G0W0 from r²SCAN (with r²SCAN's spin-orbit coupling added) run on ThTa₂O₇ (C2/m) finished: computed direct bandgap Eg,dir (G0W0 with SOC) = 4.57 eV, computed Eg,dir − Eg (G0W0+SOC) = 0.00 eV